DFT results

According to r2SCAN+rVV10, antifluorite Rb2Se (Fm-3m) has an average on-site harmonic force constant for rubidium of 28 N/m and an average on-site harmonic force constant for selenium of 43 N/m. According to DFT-r2SCAN, GaMnY₃S₇ (P6₃, hexagonal) has an average on-site harmonic force constant for yttrium of 113 N/m, an average on-site harmonic force constant for manganese of 83 N/m, an average on-site harmonic force constant for gallium of 197 N/m and an average on-site harmonic force constant for sulfur of 120 N/m.